First-principles data

(100)-oriented anatase TiO2/GeO2 superlattice, 2 and 1 cation planes in turn, stress-free, space group Imma by r2SCAN+rVV10 (remark: not checked against measurements) -> effective coordination number (ECN) of germanium 6, largest Ge displacement magnitude u_max from ideal positions 0.03 Å, largest O displacement magnitude u_max from ideal positions 0.13 Å